Computed values

[harmonic transition-state theory on r2SCAN+rVV10//rev-vdW-DF2] reaction CH2C(CH2)NC* → CH2CCH2* + CN* on Ni-terminated δ-Ni2Si(100) (axes b < a < c) precovered with 7.6 Si per nm², surface cell area 1.05 nm² (remark: the same calculation in rev-vdW-DF2 missed its lab check on clean surfaces' barriers; the barrier may be too high, as the path starts above the reactants' lowest state): log10 of the forward rate constant in s⁻¹ (200 °C) = 1.0, log10 of the forward rate constant in s⁻¹ (300 °C) = 3.2, log10 of the forward rate constant in s⁻¹ (400 °C) = 4.8, log10 of the backward rate constant in s⁻¹ (300 °C, per site at unit coverages) = 2.4
[LAK on r2SCAN geometries] amorphous In-Ga-Zn-O (In:Ga:Zn = 3:2:1), O atom (bonded to 3 In and 1 Zn; 3.91 Å from the defect) at an O vacancy holding two H (charge +2; as one H on metal and a hydroxyl; the missing O was bonded to 3 In and 1 Ga; nearest metals In at 2.1 Å, In at 2.2 Å, Ga at 2.4 Å, In at 2.4 Å and Ga at 3.7 Å) (remark: such values missed their lab check; a learned potential made the glass): quadrupole coupling C_Q of ¹⁷O = 2.48 MHz
[PBE0-D3(BJ)/SMD//B3LYP-D4] hydrolytic cleavage of the indium–arsenic bond of the InAs model compound In(OH)2(H2O)-AsH2 by H2O in an aqueous medium, model with 4 extra explicit waters, bond hydrolysis in pure water (remark: this method missed its lab check; includes the metal's uptake of water; the metal may hold too few waters): Gibbs energy of the reactant complex relative to the separated reactants (25 °C) = -18.3 kJ/mol, Gibbs energy of the first transition state relative to the separated reactants (H transfer, 25 °C) = 74.5 kJ/mol, Gibbs energy of the intermediate relative to the separated reactants (with the bond whole and no new group other than water on the metal, 25 °C) = 41.2 kJ/mol, Gibbs energy of the product complex relative to the separated reactants (25 °C) = 49.2 kJ/mol
[PBEsol ΔSCF on r2SCAN+rVV10 geometries] Si(100)-(2×1):H,OH with one of each on every dimer and all OH along the same edge of the row, Hf atom (in a molecule with no bond to the surface; bonded to 3 N and 5 C) of intact adsorbed HfCp(NMe2)3, adsorbate coverage of 0.85 per nm² (remark: its lab check passed, but had no case like this; the surface is metastable, as it has a lower form; its calibration, in a metal, may not carry over; less sure for a transition metal in a compound): core-level Hf 4f7/2 binding energy (from the vacuum level of the adsorbate-free surface, calibrated to one measured line) = 20.20 eV
[LAK on r2SCAN geometries] H_O-doped cubic SrTiO3 (Pm-3m) at 1.23% O-site occupancy (6.2×10^20 cm^-3), without spin-orbit coupling, periodic arrangement of neutral dopant atoms, undoped bulk r2SCAN cell dimensions (remark: not checked against measurements): shift on doping of the lowest level into which the valence band edge splits = -0.249 eV, spectral weight of the lowest level into which the valence band edge splits = 12 %, shift on doping of the second-lowest level into which the valence band edge splits = -0.019 eV, spectral weight of the second-lowest level into which the valence band edge splits = 85 %
[DFT (r2SCAN)] amorphous Ga2O3, O atom (bonded to 4 Ga; 3.75 Å from the defect) at an O vacancy (charge 0; the missing O was bonded to 3 Ga; nearest metals Ga at 1.6 Å, Ga at 1.7 Å, Ga at 1.8 Å, Ga at 3.2 Å and Ga at 3.4 Å) (remark: such values missed their lab check; a learned potential made the glass): quadrupole coupling C_Q of ¹⁷O = 2.48 MHz, field-gradient asymmetry η = 0.79
[DFT (r2SCAN)] cubic boron nitride, O-H pair (O_N–H_i), charge 0, C3v symmetry, atom: the defect's H, with 1 B as neighbours: on-site force constant (stiffest axis, with all other atoms held) = 33.2 eV/Å², on-site force constant (middle axis, with all other atoms held) = 12.8 eV/Å², on-site force constant (softest axis, with all other atoms held) = 12.7 eV/Å², harmonic zero-point energy with H less that with D = 119 meV
[DFT (PBEsol)] elemental iron in Im-3m, stretched along [110], otherwise unconstrained (remark: past the first instability in PBEsol): transverse strain (perpendicular to the load and to [001], at 15% tensile strain) = -0.2 %, transverse strain (perpendicular to the load and to [001], at 17.5% tensile strain) = 0.2 %, transverse strain (perpendicular to the load and to [001], at 20% tensile strain) = 0.7 %, transverse strain (perpendicular to the load and to [001], at 22.5% tensile strain) = 1.0 %, transverse strain (perpendicular to the load and to [001], at 25% tensile strain) = 1.2 %, transverse strain (perpendicular to the load and to [001], at 27.5% tensile strain) = 1.3 %
[PBE0-D3(BJ)//ωB97X-D3(BJ)] gas-phase protolysis Pt(CH3)3Cp + CH3C(O)OH → Pt(CH3C(O)O)(CH3)2Cp + CH4 (remark: the same calculation in ωB97M-V missed its lab check on activation energies): activation enthalpy at 298 K (from separated reactants, singlet path) = 109.5 kJ/mol
[ωB97M-V/C-PCM//B3LYP-D4] Si–O bond cleavage in SiH(CH3)2-OSiH3 (silylated oxide or low-k film cluster model) by OH⁻ in aqueous solution, 3 added explicit waters, c(etchant) = 1 mol/L, along the associative path (remark: this method missed its lab check; the change with temperature is unreliable): log10 of the Eyring rate per bond in s⁻¹ (80 °C, 1 mol/L of etchant) = 3.4
[PBEsol ΔSCF on r2SCAN+rVV10 geometries] clean (111) surface of aluminum, surface Al atom (bonded to 8 Al, and to F of the adsorbate; 0.4 Å above the adsorbate-free surface's top heavy atom) beside reacted NF3 (split into N (on Al) and 3 × F (on Al)), adsorbate coverage of 0.91 per nm² (remark: its lab check passed, but had no case like this; other products may be lower): core-level Al 2p3/2 binding energy (from the Fermi level, calibrated to one measured line) = 73.18 eV, core-level Al 2p3/2 binding-energy shift (relative to the substrate's own line) = 0.54 eV
[transition-state theory on r2SCAN+rVV10 with PBEsol's prefactor] isolated Mn adatom on Ir(110) (remark: this method missed its lab check on barriers; the program warned about an electronic state; the slab's magnetism may be an artefact): rate per path of hopping in the easiest direction (25 °C) = 120000 s⁻¹, rate per path of hopping in the easiest direction (100 °C) = 3.7e+06 s⁻¹, rate per path of hopping in the easiest direction (250 °C) = 1.8e+08 s⁻¹, rate per path of hopping in the easiest direction (400 °C) = 1.5e+09 s⁻¹
[hybrid DFT (HSE06)] missing O atom near the interface of noncrystalline SiO2 with the β-Ga2O3(010) surface, 3.7 Å into β-Ga2O3 from interface 1, site bonded to 3 Ga (remark: one site in one model; a metastable level; this method missed its lab check; includes rebonding): vertical level above valence band of β-Ga2O3 (charge +1 to +2) = 1.28 eV, relaxation energy after the vertical transition (charge +1 to +2) = 2.06 eV, mass-weighted displacement ΔQ between the charge states (+2/+1) = 11.4 amu^½ Å
[hybrid DFT (HSE06)] hafnium zirconate in Pc, Sc replacing Hf (ScHf), polar orthorhombic phase, Hf and Zr in alternate (001) planes, charge 0, spin 1/2, about C1 symmetry, nucleus: Hf with 7 O at 2.03 to 2.25 Å, 2.25 Å from the atom with the most spin (remark: a lower, rearranged state exists; the isotropic part lacks core polarization): isotropic ¹⁷⁷Hf hyperfine coupling a = -15.1 MHz, axial ¹⁷⁷Hf hyperfine coupling b (A∥ = a + 2b) = -0.70 MHz
[HISS] zinc-blende GaAs in F-43m, interstitial C, net spin 1 μB at charge +1 and 2 μB at charge 0, in a metastable form at charge +1 (remark: the spin is unsure; such values missed their lab check): relaxation energy (charge +1, from the geometry of charge 0) = 0.16 eV, Huang Rhys factor (charge +1, from the geometry of charge 0) = 7.1, effective phonon energy (charge +1, along the +1/0 configuration coordinate) = 22 meV, relaxation energy (charge 0, from the geometry of charge +1) = 0.19 eV, Huang Rhys factor (charge 0, from the geometry of charge +1) = 7.6, effective phonon energy (charge 0, along the +1/0 configuration coordinate) = 24 meV
[DD-r2SCAN] rutile tin(IV) oxide in P4_2/mnm, Si replacing Sn (SiSn), net magnetization 1 μB (q = +1), 0 μB (q = 0) (remark: the carrier changes its orbital on the way; such barriers missed their lab check, and real ones can be far lower): classical capture barrier from the configuration-coordinate curves (electron capture at charge +1) = 0.42 eV, Marcus capture barrier (electron capture at charge +1) = 0.45 eV, Marcus capture barrier (hole capture at charge 0) = 0.00 eV
[DFT (r2SCAN)] amorphous In-Ga-Zn-O (In:Ga:Zn = 1:3:2), O atom (bonded to 2 Ga and 1 Zn; 2.79 Å from the defect) at an O vacancy (charge +2; the missing O was bonded to 2 Ga and 1 Zn; nearest metals Ga at 1.9 Å, Zn at 2.6 Å, Ga at 2.6 Å, Ga at 3.3 Å and Zn at 3.4 Å) (remark: not checked against measurements; a learned potential made the glass; without the cell's charged background, about 0.2 eV higher per unit of positive charge; with the core hole its sign may differ): initial-state O 1s binding-energy shift (relative to its element's mean in the defect-free film) = -0.20 eV, initial-state O 1s binding-energy shift (relative to the same atom without the defect) = -0.17 eV
[r2SCAN+rVV10] clean (0001) surface of β-Si3N4, Cl atom (bonded to Si of the surface) of the adsorbed product of the step SiCl3* → SiCl2* + Cl* (earlier: Si2Cl6 dissociates at its bond to SiCl3; SiCl3 = trichlorosilyl), adsorbate coverage of 0.67 per nm² (remark: the surface is metastable, as it has a lower form; the product may have lower forms): bond length Cl-Si (to the surface) = 2.04 Å, height above the adsorbate-free surface's top heavy atom = 1.6 Å
[r2SCAN on r2SCAN+rVV10 geometries] pristine InP(110), surface P atom (bonded to 3 In, and to O of the adsorbate; 0.1 Å below the adsorbate-free surface's top heavy atom) beside adsorbed atomic O, adsorbate coverage of 0.68 per nm²: Bader charge of P (ground state) = 0.59 e, Bader charge of P (with the core hole, counting its charge) = 0.36 e
[DFT (r2SCAN)] a-InGaO (In:Ga = 1:1), Ga atom (with a share of the trapped electrons; neighbours O at 1.91, 1.95 and 2.02 Å; nearest metal In at 2.67 Å; 4.46 Å from the defect) at interstitial H (charge -1; as a hydroxyl; nearest metals Ga at 2.3 Å, Ga at 2.5 Å, In at 2.5 Å, In at 3.2 Å and In at 3.2 Å) (remark: such values missed their lab check; a learned potential made the glass; metals trap two of the electrons, and in HSE06 such forms are almost never as stable as charge +1; includes a lasting rearrangement of the glass): quadrupole coupling C_Q of ⁷¹Ga = -21.4 MHz, field-gradient asymmetry η = 0.89
[r2SCAN on HSE06 geometries] cubic Y2O3 in Ia-3, Zr on Y's site next to interstitial H, charge -1, spin 1/2, on the Y site with 6 O at a mean 2.28 Å, about C1 symmetry, nucleus: O with 1 Zr at 2.15 Å and 3 Y at 2.26 to 2.36 Å, 2.15 Å from the atom with the most spin (remark: in a test radical the isotropic part was over 25% off the all-electron value): isotropic ¹⁷O hyperfine coupling a = -11.1 MHz, axial ¹⁷O hyperfine coupling b (A∥ = a + 2b) = -4.06 MHz
[binary-encounter-Bethe (BEB) theory on G0W0 levels//ωB97X-D3(BJ)] gaseous Ti(NMe2)4, name: tetrakis(dimethylamido)titanium (TDMAT) (remark: not checked against measurements): electron-impact ionization rate coefficient (Maxwellian electrons, kT = 2 eV) = 1.8e-15 m³/s, electron-impact ionization rate coefficient (Maxwellian electrons, kT = 3 eV) = 1.1e-14 m³/s, electron-impact ionization rate coefficient (Maxwellian electrons, kT = 5 eV) = 6.2e-14 m³/s, electron-impact ionization rate coefficient (Maxwellian electrons, kT = 10 eV) = 2.9e-13 m³/s
[r2SCAN ΔSCF on r2SCAN+rVV10 geometries] clean (110) surface of molybdenum, Hf atom (in C14H20HfO; bonded to O, H and 7 C, and to Mo of the surface) of reacted Hf(MeCp)2Me(OMe) (rearranged), adsorbate coverage of 0.65 per nm² (remark: its lab check passed, but had no case like this; its calibration, in a metal, may not carry over; other products may be lower; less sure for a transition metal in a compound): core-level Hf 4f7/2 binding energy (from the Fermi level, calibrated to one measured line) = 15.35 eV
[DFT (r2SCAN)] amorphous In-Ga-Zn-O (In:Ga:Zn = 2:1:3), O atom (bonded to 1 Ga and 2 Zn; 2.86 Å from the defect) at an O vacancy holding two H (charge 0; as two H on metals; the missing O was bonded to 1 Ga and 3 Zn; nearest metals Zn at 1.9 Å, Zn at 2.0 Å, Zn at 2.5 Å, Ga at 3.2 Å and Zn at 3.3 Å) (remark: such values missed their lab check; a learned potential made the glass): quadrupole coupling C_Q of ¹⁷O = 4.88 MHz, field-gradient asymmetry η = 0.39